1. InAl2Sb2As [Imm2]: DFT (LDA) harmonic mean of the directional hole effective masses 0.125 m_e
2. ordered Sn$_{0.5}$Ge$_{0.5}$O$_{2}$ [Pmn2$_{1}$]: DFT (LDA) harmonic mean of the directional hole effective masses 1.426 m_e